First-principles data

Crystal & Space group & Method & Result \\
\hline
MgIrSn2 & Cmcm, No. 63 & DFT (r2SCAN) & longest Ir–neighbour distance in the first coordination sphere 2.939 Å \\
Nb2TiSe6 & C2/m, No. 12 & r2SCAN+D3(BJ) & theoretical band gap Eg 0.00 eV \\